| compound | symmetry | theory | magnetization M [μB per atom] |
|---|---|---|---|
| Rh2WO6 | P42/mnm | r²SCAN | 0.00 |